| crystal | symmetry | method | result |
|---|---|---|---|
| CePaTe4 | Imm2 | r2SCAN+rVV10 | ⟨q_Bader⟩(Ce) 1.59 e; ⟨q_Bader⟩(Pa) 1.80 e; ⟨q_Bader⟩(Te) -0.85 e |
| MgZnTe2 | P3m1 | r2SCAN+rVV10 | ⟨q_Bader⟩(Mg) 1.60 e; ⟨q_Bader⟩(Zn) 0.63 e; ⟨q_Bader⟩(Te) -1.12 e |
| Hf2Ta4Ge3C3 | C2/c | r2SCAN meta-GGA | ⟨q_Bader⟩(Hf) 1.73 e; ⟨q_Bader⟩(Ta) 1.45 e; ⟨q_Bader⟩(Ge) -1.03 e; ⟨q_Bader⟩(C) -2.06 e |
| Tl2CaCl4 | Pbca | r2SCAN+rVV10 | ⟨q_Bader⟩(Tl) 0.75 e; ⟨q_Bader⟩(Ca) 1.59 e; ⟨q_Bader⟩(Cl) -0.77 e |